Simulation summary

Task: estimate the r²SCAN result for BaNiGe2 (space group Cmcm).
Answer: net magnetic moment μ 0.0 μ_B/atom

Q: What does r2SCAN ΔSCF with a full core hole give for the +0.72% strained Cl-Si(O)-Si-Br surface dimer?
A: The 2p core-level shift (CLS) of the right-hand silicon atom is 0.71 eV.

Q: What does r²SCAN give for Tl2SnF6 (space group P-3m1)?
A: The net magnetic moment μ is 0.0 μ_B/atom.

Task: estimate the r²SCAN result for CeCo4In (space group R3m).
Answer: ΔEf 0.0 eV atom⁻¹

Task: estimate the r²SCAN result for W3ReB4 (space group Imm2).
Answer: ρ_calc 15.81 g/cm3, E_hull (compound itself excluded from the hull) 83 meV atom⁻¹, atomisation energy per atom 7.32 eV atom⁻¹ and DOS at EF 0.37 per eV per atom

Q: What does r²SCAN give for CsRbNiF6 (space group F-43m)?
A: The volume is 18 A^3/atom.

Task: estimate the r2SCAN+rVV10 result for TlHf2Te4 (space group C2/m).
Answer: ρ_calc 7.60 g/cm3, E_hull (compound itself excluded from the hull) 20 meV atom⁻¹, atomisation energy per atom 4.50 eV atom⁻¹ and DOS at EF 0.35 per eV per atom

Task: estimate the r2SCAN+rVV10 result for PbGd2I2 (space group P-3m1).
Answer: exfoliation energy 12.5 meV/Å^2